crystal; symmetry; case; theory; result
cubic MgIrAgIn; F-43m; neutral Ag on the Ir site (Ag_Ir), 32-site supercell; HSE06; density of states within about 0.4 eV of the Fermi level 0.315 states/eV per atom
cubic Sc2PdCu; Fm-3m; -; MS-PBEl; density of states within about 0.4 eV of the Fermi level 0.657 states/eV per atom
cubic Ir7Zn; Fm-3m; neutral vacancy on the Zn sublattice (V_Zn), 32-site supercell; r²SCAN; density of states within about 0.4 eV of the Fermi level 0.814 states/eV per atom
Zr4SiC2; P21/m; neutral Zr vacancy (16-fold site), 28-atom cell; r²SCAN+D3(BJ)-ATM; density of states within about 0.4 eV of the Fermi level 0.474 states/eV per atom
MgHf4Zr5; P4/mmm; neutral Hf vacancy (site 2 of 2), 40-atom cell; r²SCAN; density of states within about 0.4 eV of the Fermi level 1.178 states/eV per atom
hexagonal HfZr2N3; P-6m2; neutral vacancy on the Hf sublattice (V_Hf), 48-site supercell; HSE06; density of states within about 0.4 eV of the Fermi level 0.209 states/eV per atom
cubic CrPt7; Fm-3m; Fe substituting for Pt (Fe_Pt) (next to 12 Pt), 14.3% Fe doping; HSE06; "density of states within about 0.4 eV of the Fermi level 0.528 states/eV per atom; spin polarisation near the Fermi level 27.67 %; net spin moment of the cell 9.704 μB; largest spin moment on one atom 3.818 μB"
Ba3Au2Zn2P4; P-3m1; Ag substituting for Zn, 1 in 8; PBEsol; density of states within about 0.4 eV of the Fermi level 0.123 states/eV per atom